DFT results

According to DFT-r2SCAN, substitutional Al_Ti at the coincidence-site interface of C54-structure TiSi$_2$(001) with bcc-Ta(110) (1.18 nm² of interface per impurity atom, 6:15 surface cell coincidence, in-plane misorientation 10.7°, Ta slab strained by 1.6% and 0.2%, a axis shortest and c axis longest) (remark: not checked against measurements; an idealized interface, with no sites tried inside the Ta; the conductor would break within itself first) has a free surface segregation energy, bulk TiSi$_2$ substitutional site → TiSi$_2$ fracture surface (negative when surface-bound) of -2.31 eV.